intermetallic SrCoIn (Pnma) by DFT-PBEsol -> density 6.554 g/cm³, ⟨d<sub>NN</sub>⟩ 2.811 Å, a-axis lattice constant 7.459 Å, b-axis length 4.368 Å, c-axis length 8.130 Å, mean distance d<sub>avg</sub> of the 9 nearest atoms from the Co site 2.958 Å
Pb3ZnTe4 (R-3m) by DFT-r2SCAN -> density 7.814 g/cm³, ⟨d<sub>NN</sub>⟩ 3.135 Å, a-axis lattice constant 4.461 Å, c-axis length 44.29 Å, mean distance d<sub>avg</sub> of the 6 nearest atoms from the Zn site 2.979 Å
Cu4I3Cl (P-43m), -1.5% biaxial strain in the (001) plane by DFT-r2SCAN -> density 5.568 g/cm³, ⟨d<sub>NN</sub>⟩ 2.461 Å, ε<sub>zz</sub> (z normal to the (001) plane) 2.251 %
Ag<sub>5</sub>FI<sub>4</sub> (I4/mmm) by DFT-r2SCAN -> density 6.373 g/cm³, ⟨d<sub>NN</sub>⟩ 2.667 Å, a-axis lattice constant 9.909 Å, c-axis length 5.657 Å, mean distance d<sub>avg</sub> of the 5 nearest atoms from the I site 3.010 Å
Sr<sub>2</sub>Ir<sub>2</sub>GeSi (P4mm) by DFT-r2SCAN -> density 7.324 g/cm³, ⟨d<sub>NN</sub>⟩ 2.684 Å, a-axis lattice constant 4.133 Å, c-axis length 8.765 Å, mean distance d<sub>avg</sub> of the 4 nearest atoms from the Ir site 2.435 Å
intermetallic Co<sub>4</sub>PtPd<sub>2</sub>Ni<sub>3</sub> (P4mm) by DFT-PBEsol -> density 11.47 g/cm³, ⟨d<sub>NN</sub>⟩ 2.486 Å, a-axis lattice constant 2.582 Å, c-axis length 17.80 Å, mean distance d<sub>avg</sub> of the 12 nearest atoms from the Co site 2.534 Å
LaPtGe (P63/mmc) by DFT-r2SCAN -> density 9.787 g/cm³, ⟨d<sub>NN</sub>⟩ 2.761 Å, a-axis lattice constant 4.332 Å, c-axis length 8.490 Å, mean distance d<sub>avg</sub> of the 3 nearest atoms from the Pt site 2.501 Å
Co<sub>5</sub>NiSe<sub>8</sub> (cobalt nickel selenide) (F-43m) by DFT-r2SCAN -> density 6.939 g/cm³, ⟨d<sub>NN</sub>⟩ 2.291 Å, a-axis lattice constant 9.806 Å, mean distance d<sub>avg</sub> of the 4 nearest atoms from the Se site 2.346 Å
PtTi4Al5 (P4/m) by DFT-PBEsol -> density 5.580 g/cm³, ⟨d<sub>NN</sub>⟩ 2.669 Å, a-axis lattice constant 7.189 Å, c-axis length 3.002 Å, mean distance d<sub>avg</sub> of the 8 nearest atoms from the Ti site 2.769 Å
Mn4Ru8SbAs3 (Pm-3m), -1.5% uniaxial strain along [001] by DFT-PBEsol -> density 10.56 g/cm³, ⟨d<sub>NN</sub>⟩ 2.570 Å, minimum first-shell distance around Ru 2.539 Å, longest center-to-vertex distance in the Ru coordination polyhedron 3.094 Å, average lateral strain 0.523 %
calcium dihydride (Fm-3m), biaxially strained by +0.5% in the (001) plane by DFT-HSE06 -> density 1.736 g/cm³, ⟨d<sub>NN</sub>⟩ 2.356 Å, minimum first-shell distance around Ca 2.356 Å, longest center-to-vertex distance in the Ca coordination polyhedron 2.356 Å, ε<sub>zz</sub> (z normal to the (001) plane) -0.190 %; vs experiment: unstrained CaH2 (Pnma): density 1.9 g/cm³ (298 K)
intermetallic Cu<sub>3</sub>HgZn (C2/c) by DFT-r2SCAN -> density 11.00 g/cm³, ⟨d<sub>NN</sub>⟩ 2.606 Å, a-axis lattice constant 4.513 Å, b-axis length 13.90 Å, c-axis length 4.520 Å, interaxial angle β in the conventional cell 103.6 degrees
Zn<sub>2</sub>B<sub>2</sub>SiO<sub>7</sub> (P-42<sub>1</sub>m) by DFT-r2SCAN -> density 4.516 g/cm³, ⟨d<sub>NN</sub>⟩ 1.585 Å, a-axis lattice constant 6.922 Å, c-axis length 4.489 Å, mean distance d<sub>avg</sub> of the 8 nearest atoms from the Zn site 2.295 Å
CaCu<sub>2</sub>O<sub>2</sub> (calcium copper oxide) (I4<sub>1</sub>/amd) by DFT-r2SCAN -> density 5.045 g/cm³, ⟨d<sub>NN</sub>⟩ 1.933 Å, a-axis lattice constant 5.241 Å, c-axis length 9.547 Å, mean distance d<sub>avg</sub> of the 6 nearest atoms from the Ca site 2.508 Å
CsSnI<sub>2</sub>Br (Pmmm), starting from the P21/m structure by DFT-r2SCAN -> density 4.390 g/cm³, ⟨d<sub>NN</sub>⟩ 3.268 Å, a-axis lattice constant 4.577 Å, b-axis length 5.756 Å, c-axis length 8.404 Å, minimum distance from Sn to any other atom 2.878 Å
zirconium monosilicide (Cmmm) by DFT-r2SCAN -> density 5.418 g/cm³, ⟨d<sub>NN</sub>⟩ 2.729 Å, a-axis lattice constant 3.920 Å, b-axis length 4.913 Å, c-axis length 3.797 Å, mean distance d<sub>avg</sub> of the 12 nearest atoms from the Zr site 2.992 Å; vs experiment: ZrSi (phase not stated): density 5.56 g/cm³ (X-ray)
germanium (P6<sub>3</sub>/mmc) by DFT-r2SCAN -> density 6.392 g/cm³, ⟨d<sub>NN</sub>⟩ 2.956 Å, a-axis lattice constant 2.956 Å, c-axis length 9.972 Å, mean distance d<sub>avg</sub> of the 12 nearest atoms from the Ge site 2.989 Å; vs experiment: Ge (diamond cubic, Fd-3m): density 5.323 g/cm³ (293 K)
Ta<sub>3</sub>CoNi<sub>2</sub>Si<sub>3</sub> (tantalum cobalt nickel silicide) (P3m1) by DFT-r2SCAN -> density 9.903 g/cm³, ⟨d<sub>NN</sub>⟩ 2.374 Å, a-axis lattice constant 3.831 Å, c-axis length 10.60 Å, mean distance d<sub>avg</sub> of the 10 nearest atoms from the Ta site 2.776 Å
intermetallic PdGa<sub>6</sub> (P4/mmm) by DFT-r2SCAN -> density 7.003 g/cm³, ⟨d<sub>NN</sub>⟩ 2.680 Å, a-axis lattice constant 4.345 Å, c-axis length 6.589 Å, avg. 1NN shell distance (Ga site) 2.847 Å
Nb<sub>2</sub>CoNiSi<sub>4</sub> (niobium cobalt nickel silicide) (Pm) by DFT-r2SCAN -> density 6.611 g/cm³, ⟨d<sub>NN</sub>⟩ 2.394 Å, a-axis lattice constant 4.965 Å, b-axis length 3.793 Å, c-axis length 6.033 Å, interaxial angle β in the conventional cell 113.2 degrees
ordered HgS<sub>0.25</sub>Te<sub>0.75</sub> (P3m1) by DFT-PBEsol -> density 7.804 g/cm³, ⟨d<sub>NN</sub>⟩ 2.721 Å, a-axis lattice constant 4.502 Å, c-axis length 14.76 Å, mean distance d<sub>avg</sub> of the 4 nearest atoms from the Hg site 2.764 Å
intermetallic Zr<sub>2</sub>Ir<sub>2</sub>SnAl (P-6m2) by DFT-r2SCAN -> density 11.11 g/cm³, ⟨d<sub>NN</sub>⟩ 2.717 Å, a-axis lattice constant 4.596 Å, c-axis length 5.822 Å, mean distance d<sub>avg</sub> of the 11 nearest atoms from the Sn site 2.913 Å
Ga7N5P2 (I-4m2) by DFT-r2SCAN -> density 5.405 g/cm³, ⟨d<sub>NN</sub>⟩ 2.036 Å, a-axis lattice constant 3.396 Å, c-axis length 33.04 Å, avg. 1NN shell distance (Ga site) 1.999 Å
intermetallic Ta<sub>8</sub>V (I4/mmm) by DFT-r2SCAN -> density 15.69 g/cm³, ⟨d<sub>NN</sub>⟩ 2.805 Å, a-axis lattice constant 9.838 Å, c-axis length 3.278 Å, mean distance d<sub>avg</sub> of the 8 nearest atoms from the V site 2.783 Å
intermetallic TaNbCo<sub>3</sub>Ni<sub>3</sub> (Amm2) by DFT-r2SCAN -> density 10.87 g/cm³, ⟨d<sub>NN</sub>⟩ 2.490 Å, a-axis lattice constant 4.191 Å, b-axis length 5.108 Å, c-axis length 8.949 Å, mean distance d<sub>avg</sub> of the 12 nearest atoms from the Nb site 2.585 Å
Ca<sub>3</sub>Hf<sub>2</sub>Se<sub>7</sub> (calcium hafnium selenide) (I4/mmm) by DFT-HSE06 -> density 5.220 g/cm³, ⟨d<sub>NN</sub>⟩ 2.691 Å, a-axis lattice constant 5.144 Å, c-axis length 24.76 Å, avg. 1NN shell distance (Ca site) 3.470 Å
CsHgZnSe<sub>2</sub> (cesium mercury zinc selenide) (Cmme) by DFT-r2SCAN -> density 5.646 g/cm³, ⟨d<sub>NN</sub>⟩ 2.801 Å, a-axis lattice constant 6.013 Å, b-axis length 14.37 Å, c-axis length 7.582 Å, mean distance d<sub>avg</sub> of the 2 nearest atoms from the Hg site 2.844 Å
Hg<sub>3</sub>S<sub>2</sub>Se (R3m) by DFT-r2SCAN -> density 7.581 g/cm³, ⟨d<sub>NN</sub>⟩ 2.584 Å, a-axis lattice constant 4.250 Å, c-axis length 31.29 Å, mean distance d<sub>avg</sub> of the 4 nearest atoms from the Hg site 2.605 Å
intermetallic Co<sub>5</sub>CuAl<sub>4</sub> (P4/mmm) by DFT-PBEsol -> density 6.942 g/cm³, ⟨d<sub>NN</sub>⟩ 2.425 Å, a-axis lattice constant 2.822 Å, c-axis length 14.00 Å, avg. 1NN shell distance (Co site) 2.525 Å
LiIn<sub>2</sub>BiSe<sub>2</sub> (lithium indium bismuth selenide) (I-4m2) by DFT-r2SCAN -> density 5.556 g/cm³, ⟨d<sub>NN</sub>⟩ 2.652 Å, a-axis lattice constant 4.456 Å, mean distance d<sub>avg</sub> of the 4 nearest atoms from the Li site 2.571 Å
K<sub>3</sub>MnCl<sub>5</sub> (potassium manganese chloride) (I4/mcm) by DFT-r2SCAN -> density 2.285 g/cm³, ⟨d<sub>NN</sub>⟩ 2.721 Å, a-axis lattice constant 8.419 Å, c-axis length 14.33 Å, avg. 1NN shell distance (K site) 3.357 Å
Cd<sub>4</sub>GeSiO<sub>8</sub> (P2/m) by DFT-HSE06 -> density 7.184 g/cm³, ⟨d<sub>NN</sub>⟩ 1.974 Å, a-axis lattice constant 5.468 Å, b-axis length 2.974 Å, c-axis length 9.643 Å, interaxial angle β in the conventional cell 90.56 degrees